Simulation summary

Crystal; Space group; System; Method; Remark; Result
scheelite-type BaMoO4; -; substitutional Sr on the Ba site (SrBa), 25% Sr substitution; hybrid DFT (HSE06); -; "lattice constant a 5.577 Å; lattice constant c 12.62 Å; mean distance from the doped site to its 8 nearest neighbours 2.694 Å; change in volume per atom -3.037 %"
CuF3; -; ultrathin sheet; hybrid DFT (HSE06); -; "lattice constant a 5.025 Å; height between the outermost atoms 2.026 Å"
Hf2VS4Te2; -; ultrathin sheet; DFT (r2SCAN); -; "lattice constant a 3.556 Å; lattice constant b 19.42 Å; height between the outermost atoms 3.695 Å"
CdAlSbTe; R3m, no. 160; substitutional P on the Te site (PTe), on 1 of 7 sublattice sites; DFT (r2SCAN); -; "lattice constant a 4.433 Å; lattice constant c 22.03 Å; mean distance from the doped site to its 4 nearest neighbours 2.462 Å; change in volume per atom -2.299 %"
MoCr3Rh4; I4/mmm, no. 139; -; DFT (PBEsol); not the ground state; "lattice constant a 3.731 Å; lattice constant c 14.85 Å; density 10.67 g/cm³; mean distance to the nearest neighbour 2.593 Å; shortest distance between two atoms 2.577 Å"
rutile VO2; P42/mnm; Fe substituting for V, 1 in 8; DFT (r2SCAN); -; "lattice constant a 4.529 Å; lattice constant c 2.858 Å; mean distance from the doped site to its 6 nearest neighbours 1.988 Å; change in volume per atom 0.517 %"
CaCu2Si; P63/mmc, no. 194; -; DFT (r2SCAN); -; "lattice constant a 4.070 Å; lattice constant c 9.897 Å; density 4.568 g/cm³; mean distance to the nearest neighbour 2.518 Å; shortest distance between two atoms 2.389 Å"
YRh2NiB; P2/m, no. 10; substitutional Ag on the Ni site (AgNi), on 1 of 6 sublattice sites; DFT (PBEsol); -; "lattice constant a 4.022 Å; lattice constant b 4.155 Å; lattice constant c 4.157 Å; mean distance from the doped site to its 2 nearest neighbours 2.203 Å; change in volume per atom 1.830 %"
MgSc4AgZn2; C2/m, no. 12; -; DFT (r2SCAN); -; "lattice constant a 8.367 Å; lattice constant b 4.824 Å; lattice constant c 8.382 Å; density 4.611 g/cm³; mean distance to the nearest neighbour 2.897 Å; mean distance from Mg to its 14 nearest neighbours 3.143 Å"
Y4ScSe4; I4/m; La substituting for Y, 1 in 16; DFT (r2SCAN); -; "lattice constant a 8.856 Å; lattice constant c 5.741 Å; mean distance from the doped site to its 5 nearest neighbours 2.965 Å; change in volume per atom 1.031 %"
TiTa2Ru6Al3; P-3m1; -; DFT (r2SCAN); -; "lattice constant a 4.327 Å; lattice constant c 10.59 Å"
Zr6RuBi2; P31m, no. 157; substitutional Hf on the Zr site (HfZr) (14-fold site), on 1 of 18 sublattice sites; DFT (r2SCAN); -; "lattice constant a 7.979 Å; lattice constant c 3.679 Å; mean distance from the doped site to its 2 nearest neighbours 2.657 Å; change in volume per atom -0.170 %"
InGaSb2; P3m1, no. 156; substitutional Cd on the In site (CdIn), on 1 of 9 sublattice sites; DFT (r2SCAN); -; "lattice constant a 4.461 Å; lattice constant c 7.401 Å; mean distance from the doped site to its 4 nearest neighbours 2.776 Å; change in volume per atom -0.602 %"
TaRuPtPd; Pmmm, no. 47; -; DFT (r2SCAN); -; "lattice constant a 3.823 Å; lattice constant b 3.877 Å; lattice constant c 4.048 Å"
MnPt8; I4/mmm, no. 139; -; DFT (r2SCAN); -; "lattice constant a 8.331 Å; lattice constant c 3.926 Å"
PtS; P42/m, no. 84; substitutional Si on the S site (SiS), 6.25% Si substitution; hybrid DFT (HSE06); -; "lattice constant a 6.417 Å; lattice constant c 6.658 Å; mean distance from the doped site to its 4 nearest neighbours 2.367 Å; change in volume per atom 0.416 %"